Calculated properties

Formula, System, Functional, Remark, Result
O vacancy near the interface of amorphous HfO₂ on single-layer WSe₂, "2.0 Å into the amorphous HfO2 from interface 1, total charge 0, reaction: the O vacancy + H2 → 2 H on its cations", r²SCAN+rVV10, one path at one site in one model; the H2 is bound to the site; a doubtful saddle; no saddle lies above both ends; not checked against measurements, reverse reaction barrier 1.71 eV
dissociation of adsorbed AlH(CH₃)₂ into adsorbed AlH(CH₃) and CH₃ on mixed Al/Sc-terminated Al₃Sc(111) precovered with 16.4 aluminum atoms per nm², 1.16 nm² cell, harmonic transition-state theory on rev-vdW-DF2, this method missed its lab check on clean surfaces' barriers; the surface itself rearranges; the layer rearranges into a lower form than its reference; an adsorbed state may be short-lived; counts from the reactant's rearranged layer, log10 of the forward rate constant in s⁻¹ at 200 °C 7.3; log10 of the forward rate constant in s⁻¹ at 300 °C 8.1; log10 of the forward rate constant in s⁻¹ at 400 °C 8.7
"a single W adatom on diamond(111), with one H on each top C atom", -, transition-state theory on rev-vdW-DF2, "the same calculation in r2SCAN+rVV10 missed its lab check on barriers; a lower site between the capping atoms may have been missed; the prefactor is assumed, and may be tenfold off; only a scale, as the barrier is under 3 kT", k_hop per path along the easiest direction (T = 25 °C) 5.1e+12 s⁻¹; k_hop per path along the easiest direction (T = 100 °C) 6.7e+12 s⁻¹; k_hop per path along the easiest direction (T = 250 °C) 9.8e+12 s⁻¹; k_hop per path along the easiest direction (T = 400 °C) 1.3e+13 s⁻¹
the gas-phase dissociative electron attachment e⁻ + C2F5I → CF2I + CF3⁻, parent molecule: pentafluoroiodoethane, ωB97M-V//ωB97X-D3(BJ), not checked against measurements, "Eth (thermochemical, 0 K) 2.10 eV"